Computed values

Calculations on Na5Nd4Au(BO3)6 [Cm] with DFT (r2SCAN) yield a K_0 of 96 GPa.
With DFT (r2SCAN), we obtain for Ca₂AlTaO₆ [R3] a K_0 of 153 GPa.
Calculations on Na₂LiAgO₂ [Ibam] with DFT (r2SCAN) yield a K_0 of 63 GPa.
Calculations on Sc₃SiB₆ [Pmma] with DFT (r2SCAN) yield a K_0 of 177 GPa.
With DFT (PBEsol), we obtain for Dy₂Ru₂GaSi₃ [P2₁/m] a K_0 of 130 GPa.
Calculations on Ba₄Ga₆As₁₂Te [I-43m] with r²SCAN+rVV10 yield a K_0 of 47 GPa.
With r²SCAN+U+rVV10, we obtain for MnHfO₃ [R-3] a K_0 of 165 GPa.
With DFT (r2SCAN), we obtain for SrMgPI [P3m1] a K_0 of 39 GPa.
Calculations on ZrV(BO₃)₂ [R-3] with DFT (r2SCAN) yield a K_0 of 160 GPa.
Calculations on Hf₃ZrSi₂ [P-62m] with DFT (r2SCAN) yield a K_0 of 142 GPa.
Calculations on KNi₂Si₂F [I4/mmm] with DFT (r2SCAN) yield a K_0 of 66 GPa.
Calculations on Ti4Au2SiC2 [P63/mmc] with DFT (PBEsol) yield a K_0 of 172 GPa.
With DFT (r2SCAN), we obtain for BaSrGe [Pnma] a K_0 of 28 GPa.
Calculations on Nb₂₄As₁₇S₁₀ [Cm] with DFT (r2SCAN) yield a K_0 of 142 GPa.
With DFT (PBEsol), we obtain for CsTi₃O₆ [C2/m] a K_0 of 74 GPa.
Calculations on CsPd15BS2 [P1] with DFT (r2SCAN) yield a K_0 of 70 GPa.